DFT results

[r²SCAN] ScIr2Si2 in I4/mmm, (001) surface: work function Φ = 3.22 eV
[r²SCAN] rhombohedral W₇Mo in R-3m, #166, (13-41) slab: work function Φ = 4.27 eV
[r²SCAN] Fe3Rh in P4/mmm, (212) surface: work function Φ = 4.18 eV
[r²SCAN] tetragonal ScMo₂O₆ in P4₂/mnm, #136, (110) slab: work function Φ = 4.62 eV
[r²SCAN] orthorhombic CoZnGa in Pmmm, #47, (001) slab: work function Φ = 4.28 eV
[r²SCAN] TiMoC2 in R-3m, (10-14) surface: work function Φ = 3.88 eV
[r²SCAN] tetragonal KNi₂S₂ in I4/mmm, #139, (101) slab: work function Φ = 3.03 eV
[r²SCAN] tetragonal Sr₂NiNbO₆ in I4/m, #87, (100) slab: work function Φ = 5.63 eV